Calculations on the reaction Ru(C6H6)(tmm)* + O* → Ru(C6H6)* + CH2C(CH2)CH2O* on Ru(0001) (tmm: trimethylenemethane) with harmonic transition-state theory on rev-vdW-DF2 (remark: this method missed its lab check on barriers; only an estimate, as no saddle converged) yield a log10 of the forward rate coefficient in s⁻¹ per surface site at 200 °C, for unit coverages of the reactants of 5.1, a log10 of the forward rate coefficient in s⁻¹ per surface site at 300 °C, for unit coverages of the reactants of 6.3, a log10 of the forward rate coefficient in s⁻¹ per surface site at 400 °C, for unit coverages of the reactants of 7.1 and a log₁₀(k_−1/s⁻¹), reverse step, per site with θ = 1 for each reacting adsorbate, T = 300 °C of -7.0.
Calculations on decomposition of surface-bound Co(CH₂CHCH₂) to Co* and CH₂CHCH₂* on Si-terminated CoSi₂ (111) with harmonic transition-state theory on optB88-vdW//rev-vdW-DF2 (remark: the same calculation in rev-vdW-DF2 missed its lab check on barriers) yield a log10 kf(200 °C) in s⁻¹ of 4.0, a log10 kf(300 °C) in s⁻¹ of 5.6, a log10 kf(400 °C) in s⁻¹ of 6.7 and a log₁₀(k_−1/s⁻¹), reverse step, per site with θ = 1 for each reacting adsorbate, T = 300 °C of 11.5.
With harmonic transition-state theory on r2SCAN+rVV10//rev-vdW-DF2, we obtain for the surface reaction HCOOH(ads) + F(ads) → HCOO(ads) + HF(ads) on Ir(111) bearing 11.6 preadsorbed F per nm² (surface cell area 1.03 nm²) (remark: the same calculation in rev-vdW-DF2 missed its lab check on clean surfaces' barriers; only an estimate, as no saddle converged; may be too fast, as any rise to the separated fragments isn't counted) a log10 of the forward rate coefficient in s⁻¹ per surface site at 200 °C, for unit coverages of the reactants of 8.2, a log10 of the forward rate coefficient in s⁻¹ per surface site at 300 °C, for unit coverages of the reactants of 9.1 and a log10 of the forward rate coefficient in s⁻¹ per surface site at 400 °C, for unit coverages of the reactants of 9.8.
Calculations on the reaction Mo(PhEt)2* → Mo(cyclo[C(CHCH3)CHCHCHCHCH])(PhEt)* + H* on Mo(110) (PhEt: ethylbenzene) with harmonic transition-state theory on RPBE//rev-vdW-DF2 (remark: the reactant is unbound in this method, so this means little) yield a log10 kf(200 °C) in s⁻¹ of 9.7, a log10 kf(300 °C) in s⁻¹ of 10.4 and a log10 kf(400 °C) in s⁻¹ of 10.9.
Calculations on the loss of one Cl atom from adsorbed AlCl₂ to the Rh(111) surface, leaving AlCl* and Cl* with harmonic transition-state theory on RPBE//rev-vdW-DF2 yield a log10 kf(200 °C) in s⁻¹ of 10.0, a log10 kf(300 °C) in s⁻¹ of 10.4, a log10 kf(400 °C) in s⁻¹ of 10.7 and a log₁₀(k_−1/s⁻¹), reverse step, per site with θ = 1 for each reacting adsorbate, T = 300 °C of 10.1.
With harmonic transition-state theory on r2SCAN+rVV10//rev-vdW-DF2, we obtain for the reaction SiClOC(CH3)(CHC(CH3)(O))* → acac* + SiCl* on Sc/Si-terminated ScSi(010) (axes c < a < b) (acac: acetylacetonate) (remark: the same calculation in rev-vdW-DF2 missed its lab check on barriers; the program warned about an electronic state; the path may rise further; only an estimate, as no saddle converged; further bonds break past the saddle) a log10 kf(200 °C) in s⁻¹ of 12.4, a log10 kf(300 °C) in s⁻¹ of 12.4 and a log10 kf(400 °C) in s⁻¹ of 12.4.
With harmonic transition-state theory on rev-vdW-DF2, we obtain for Ir(CH₂CHCH₂)₂* + H* -> Ir(CH₂CHCH₂)* + CH₃CHCH₂* on Al/Ir-terminated IrAl (110) (remark: this method missed its lab check on barriers; a bond is so stretched that an adsorbate may be little more than its pieces; the path may not begin at the reactant's pose) a log10 of the forward rate coefficient in s⁻¹ per surface site at 200 °C, for unit coverages of the reactants of 3.3, a log10 of the forward rate coefficient in s⁻¹ per surface site at 300 °C, for unit coverages of the reactants of 5.0 and a log10 of the forward rate coefficient in s⁻¹ per surface site at 400 °C, for unit coverages of the reactants of 6.1.
With harmonic transition-state theory on rev-vdW-DF2, we obtain for the reaction Ti(cyclo[CCHCHCHCH])(N(CH3)2)3* → Ti(N(CH3)2)3* + cyclo[CCHCHCHCH]* on Al-terminated γ-TiAl(110) (remark: this method missed its lab check on barriers; a lower path, on which other bonds change too, may exist; the barrier may be too low, as DFT didn't follow the whole path) a log10 kf(200 °C) in s⁻¹ of 5.9, a log10 kf(300 °C) in s⁻¹ of 7.0, a log10 kf(400 °C) in s⁻¹ of 7.7 and a log₁₀(k_−1/s⁻¹), reverse step, per site with θ = 1 for each reacting adsorbate, T = 300 °C of 1.6.